Within DFT-PBEsol, a neutral missing W atom (next to 4 Ga and 6 Si) in W$_2$GaSi$_3$ (space group P4mm) (vs. pure elements, 24 atoms/cell) is found to have a defect formation energy of 3.00 eV.

Within DFT-HSE06, a neutral missing Sn atom (site 3 of 4) in CdSn$_7$O$_8$ (space group Pmm2) (vs. pure elements, 32 atoms/cell) (remark: doubtful: it includes the strain energy of another functional's geometry) is found to have a defect formation energy of 1.92 eV.

Within DFT (LDA), a neutral Al antisite on the Co site in ScCo$_4$Al$_8$ (space group I4/mmm) (vs. pure elements, 26 atoms/cell) (remark: doubtful: it includes the strain energy of another functional's geometry) is found to have a defect formation energy of 1.00 eV.

Within DFT-PBEsol, a neutral B-on-Zn antisite in Sc2Rh5ZnB2 (space group P4/mbm) (40-atom cell, from the pure elements) is found to have a defect formation energy of 1.11 eV.

A neutral Se antisite on the Sb site (6-fold site) in a sheet of BiSb$_2$GaSe$_6$ (vs. pure elements, 20 atoms/cell) was studied in DFT (LDA) (remark: doubtful: it includes the strain energy of another functional's geometry), where its defect formation energy equals 1.20 eV.

Within DFT-r2SCAN, a neutral missing Rh atom in MgRh$_4$In$_3$ (space group I4/mmm) (vs. pure elements, 32 atoms/cell) is found to have a defect formation energy of 1.09 eV.

Within PET-OMat-S (machine-learned potential), a neutral missing As atom (site 1 of 3) in Al$_6$PAs$_5$ (space group P$\bar{4}$m2) (vs. pure elements, 48 atoms/cell) is found to have a defect formation energy of 3.70 eV.

A neutral missing O atom (next to 2 Hf and 1 Ti) in TiHf$_2$NbO$_8$ (space group Cmmm) (vs. pure elements, 24 atoms/cell) was studied in SevenNet-l3i5+D3(BJ) (machine-learned potential), where its defect formation energy equals 6.64 eV.

Within DFT-HSE06, a neutral native Ca interstitial in Ca$_2$MgPd$_3$Sb$_4$ (space group P$\bar{4}$m2) (vs. pure elements, 30 atoms/cell) (remark: doubtful: it includes the strain energy of another functional's geometry) is found to have a defect formation energy of 0.93 eV.

A neutral Y antisite on the Ba site in BaYAgSSe$_2$ (space group Cmcm) (vs. pure elements, 36 atoms/cell) was studied in PET-OMat-S (machine-learned potential), where its defect formation energy equals 1.71 eV.

A neutral missing Mn atom (next to 4 Fe and 8 Ni) in Mn$_2$Fe$_3$Ni$_3$ (space group P4mm) (vs. pure elements, 32 atoms/cell) was studied in r²SCAN+rVV10 (remark: doubtful: it includes the strain energy of another functional's geometry), where its defect formation energy equals 2.75 eV.

Within DFT-PBEsol, a neutral Ge interstitial in LaYRh2Ge4 (space group C2/m) (32-atom cell, from the pure elements) is found to have a defect formation energy of 0.61 eV.